{"compound": "ordered Sc0.5Al0.5N", "space_group": "P-6m2", "system": "lattice parameters set to GaAlN2 values", "method": "DFT (PBE)", "calculated band gap [eV]": 1.70}
{"compound": "AlLiPCl", "space_group": "P63mc", "method": "DFT (PBEsol)", "formation energy [eV/atom]": -0.24}
{"compound": "ordered Cd0.5Zn0.5O", "space_group": "Cm", "system": "(001) in-plane biaxial strain of +1%", "method": "DFT (PBEsol)", "lattice constant a [Å]": 17.73, "lattice constant b [Å]": 3.394, "lattice constant c [Å]": 5.909, "density [g/cm³]": 6.248, "mean distance to the nearest neighbour [Å]": 2.027, "shortest distance from Zn to its first shell of neighbours [Å]": 1.955}
{"compound": "copper(I) tetrathiophosphate (Cu3PS4)", "space_group": "Pm", "method": "DFT (PBEsol)", "density of states within about 0.4 eV of the Fermi level [states/eV per atom]": 0.405, "energy relative to the Pmn21 order [meV/atom]": 111.6}
{"compound": "B5AlN3Sb3", "space_group": "Pm", "method": "DFT (LDA)", "remark": "doubtful: it includes the strain energy of another functional's geometry", "formation energy [eV/atom]": 0.14}
{"compound": "L12 lanthanum tristannide", "space_group": "Pm-3m", "expt.": "formation enthalpy = -253.6 kJ/mol", "method": "DFT (PBEsol)", "formation energy [eV/atom]": -0.65}
{"compound": "GeSnO3", "space_group": "Amm2", "method": "PW91", "hole mass (harmonic mean over directions) [m_e]": 1.800}
{"compound": "Pt2Ge", "space_group": "P63/mmc", "method": "revPBE", "remark": "doubtful: it includes the strain energy of another functional's geometry", "formation energy [eV/atom]": -0.16}
{"compound": "Rb3As5O9", "space_group": "P31m", "method": "DFT (PBEsol)", "mean electron effective mass [m_e]": 0.62}
{"compound": "In2GeSiO7", "space_group": "Cm", "method": "mBJ", "mean electron effective mass [m_e]": 0.39}
{"compound": "spinel copper(II) gallate", "space_group": "Fd-3m", "method": "hybrid DFT (HSE06)", "largest spin moment on one atom [μB]": 0.641}
{"compound": "silver pyrovanadate (Ag4V2O7)", "space_group": "P-3m1", "method": "DFT (PBE)", "hole mass (harmonic mean over directions) [m_e]": 1.866}
{"compound": "NbCu3Se3S", "space_group": "R3m", "system": "(11-20) in-plane biaxial strain of +2%", "method": "hybrid DFT (HSE06)", "calculated band gap [eV]": 2.29}
{"compound": "ordered Ba0.5Sr0.5ZrO3", "space_group": "P4/mmm", "method": "DFT (PBE)", "lattice constant a [Å]": 4.205, "lattice constant c [Å]": 8.410, "density [g/cm³]": 5.621, "mean distance to the nearest neighbour [Å]": 2.267, "shortest distance from Ba to its first shell of neighbours [Å]": 2.974, "longest distance from Ba to its first shell of neighbours [Å]": 3.015}
{"compound": "InVSe4", "space_group": "P21/c", "system": "spins ferromagnetic", "method": "DFT (r2SCAN)", "calculated band gap [eV]": 0.00}
{"compound": "Co2Ni5", "space_group": "Immm", "system": "-1% uniaxial strain along [100]", "method": "DFT (PBEsol)", "lattice constant a [Å]": 2.416, "lattice constant b [Å]": 3.490, "lattice constant c [Å]": 17.13, "density [g/cm³]": 9.456, "mean distance to the nearest neighbour [Å]": 2.416, "shortest distance from Ni to its first shell of neighbours [Å]": 2.416}
{"compound": "AuPd", "space_group": "R-3m", "method": "DFT (PBEsol)", "mean Fermi velocity [10⁵ m/s]": 5.053}
{"compound": "rock-salt AlSb", "space_group": "Fm-3m", "method": "AM05", "density of states within about 0.2 eV of the Fermi level [states/eV per atom]": 0.558, "mean Fermi velocity [10⁵ m/s]": 8.868}
{"compound": "ordered GaP0.5As0.5", "space_group": "Cm", "system": "uniaxial [100] strain of -1.5%", "method": "CHGNet 0.3.0+D3(BJ) (machine-learned potential)", "volume [Å³/atom]": 21.2}
{"compound": "rock salt indium monoarsenide", "space_group": "Fm-3m", "system": "(111) in-plane biaxial strain of +0.8%", "method": "DFT (PBEsol)", "density of states within about 0.2 eV of the Fermi level [states/eV per atom]": 0.561, "mean Fermi velocity [10⁵ m/s]": 8.485, "energy relative to the unstrained cell [meV/atom]": 0.882, "mean in-plane stress, positive in tension [GPa]": 0.729}
{"compound": "NiCo2RuSi8", "space_group": "Pmmm", "system": "+1.5% biaxial strain in (001), no Poisson relaxation", "method": "PET-OMat-S (machine-learned potential)", "energy relative to the unstrained cell [meV/atom]": 6.414, "mean in-plane stress, positive in tension [GPa]": 4.913}
{"compound": "Sc3GaO6", "space_group": "R3", "system": "+3% biaxial strain in the (11-20) plane", "method": "DFT (r2SCAN)", "volume [Å³/atom]": 11.6}
{"compound": "spinel CdY2S4", "system": "+3% biaxial strain in (001), no Poisson relaxation", "method": "DFT (PBEsol)", "hole mass (harmonic mean over directions) [m_e]": 0.556, "energy relative to the unstrained cell [meV/atom]": 19.27, "mean in-plane stress, positive in tension [GPa]": 3.932}
{"compound": "Ga4NPAs2", "space_group": "I-4", "system": "(001) in-plane biaxial strain of +2%", "method": "BLYP", "energy relative to the unstrained cell [meV/atom]": 6.048, "mean in-plane stress, positive in tension [GPa]": 2.226}